DFT results

r²SCAN gives Y at infinite dilution in Fe5Co4Ge in C2/m, no. 12 a heat of solution of Y of 1.88 eV, a heat of solution of Y at saturation of 4.01 eV and a change of volume by one atom of Y of 13.6 Å³.